Computed values

According to HSE06 hybrid DFT, HgCu₂S₂Te (#156) has a density of states within about 0.4 eV of the Fermi level of 0.487 states/eV per atom.